Computed values

crystal	space group	case	functional	result
GaAuTb	P6₃/mmc	-	a learned potential, on a structure that the potential relaxed and DFT didn't	volume of the MLFF-optimized structure without DFT optimization 20.43 Å3/atom; MLIP formation energy (MLIP-relaxed structure, no DFT relaxation) -0.831 eV/atom; ML-potential decomposition energy (negative if stable, structure relaxed by the potential and not by DFT) 35 meV per atom
RuMn₃	Fm-3m	-	r2SCAN meta-GGA	shear modulus 49 GPa; elastic modulus (E) 130 GPa
Li₃BSe₃	P6₃/m	-	GGA-PBE	K_0 16 GPa
MoO2(OH)2·H2O	C2	-	r2SCAN+D4	net spin moment 0.00 μB/atom
LuTa3B8	P6/mmm	-	r2SCAN meta-GGA	K_0 276 GPa
GdIn	P4/mmm	-	r2SCAN meta-GGA	K_0 58 GPa
BeKB₂N₃	R-3c	-	r2SCAN meta-GGA	E_f -1.19 eV/atom
InCdLiF₆	P-31c	-	r2SCAN meta-GGA	E_f -2.71 eV/atom
ReTe2Cl12	P-1	-	r2SCAN+rVV10	largest site-resolved magnetic moment 1.75 μ_B; net magnetization 0.00 T; lowest energy among non-FM spin configurations, referenced to FM -9 meV per magnetic atom
FeCuF₆	R-3	-	r2SCAN meta-GGA	net spin moment 0.38 μB/atom
AlCuKF₆	P4mm	bands: r2scan	constrained RPA (on r2SCAN's bands without spin)	constrained-RPA on-site interaction U for the frontier d manifold 5.3 eV; J_H (cRPA, frontier d bands) 0.60 eV; U/W (cRPA, frontier d bands) 2.58; ion-to-ion electron-transfer cost over the orbitals' spread due to hopping 3.66
Zr₆SiBi₂	P-62m	-	GGA-PBE	net spin moment 0.00 μB/atom
RbGaH2	Pnma	-	r2SCAN meta-GGA	density 3.29 g/cm^3; energy above the convex hull of competing phases -41 meV per atom; cohesive energy 2.37 eV/atom
Bi2MnGaO6	Cm	-	r2SCAN+U+rVV10	density 8.27 g/cm^3; energy above the convex hull of competing phases 51 meV per atom
TcWNa₂O₆	R3	-	r2SCAN meta-GGA	density 5.61 g/cm^3; energy above the convex hull of competing phases 73 meV per atom; cohesive energy 5.41 eV/atom
Pb₂BaTeO₆	C2/m	-	r2SCANh	calculated electronic band gap 3.45 eV